Computed values

We ran rev-vdW-DF2 on pseudomorphic Pb on a WSe$_{2}$ monolayer (remark: the same calculation in r2SCAN+rVV10 missed its lab check on wetting) and found that its per-atom energy of deposited monolayer 1 relative to the unstrained bulk metal (negative if the film wets the substrate) is 0.47 eV, its formation energy per atom of monolayer 2 relative to the unstrained bulk metal is -0.06 eV, its formation energy per atom of monolayer 3 relative to the unstrained bulk metal is 0.14 eV and its difference in surface energy between the 1 ML-covered and clean substrate, film atoms referenced to the bulk metal is 0.79 J/m².

When pseudomorphic Cu on Rh(111) is calculated with RPBE (remark: the same calculation in r2SCAN+rVV10 missed its lab check on wetting), the per-atom energy of deposited monolayer 1 relative to the unstrained bulk metal (negative if the film wets the substrate) is -0.15 eV, the formation energy per atom of monolayer 2 relative to the unstrained bulk metal is -0.02 eV, the formation energy per atom of monolayer 3 relative to the unstrained bulk metal is 0.03 eV, the difference in surface energy between the 1 ML-covered and clean substrate, film atoms referenced to the bulk metal is -0.39 J/m², the first-layer binding energy per atom with respect to isolated gas-phase atoms (positive if bound) is 3.19 eV and the energy per atom for the first ML to go subsurface, under the outermost substrate layer is 0.27 eV.

We ran PBEsol on pseudomorphic Cu on Ni(111) (remark: the same calculation in r2SCAN+rVV10 missed its lab check on wetting) and found that its per-atom energy of deposited monolayer 1 relative to the unstrained bulk metal (negative if the film wets the substrate) is -0.16 eV, its difference in surface energy between the 1 ML-covered and clean substrate, film atoms referenced to the bulk metal is -0.51 J/m², its first-layer binding energy per atom with respect to isolated gas-phase atoms (positive if bound) is 4.24 eV and its energy per atom for the first ML to go subsurface, under the outermost substrate layer is 0.22 eV.

When pseudomorphic Ir on a MoS$_{2}$ monolayer is calculated with rev-vdW-DF2 (remark: the same calculation in r2SCAN+rVV10 missed its lab check on wetting), the per-atom energy of deposited monolayer 1 relative to the unstrained bulk metal (negative if the film wets the substrate) is 2.80 eV, the formation energy per atom of monolayer 2 relative to the unstrained bulk metal is 0.71 eV, the formation energy per atom of monolayer 3 relative to the unstrained bulk metal is 0.65 eV, the difference in surface energy between the 1 ML-covered and clean substrate, film atoms referenced to the bulk metal is 5.16 J/m² and the first-layer binding energy per atom with respect to isolated gas-phase atoms (positive if bound) is 4.91 eV.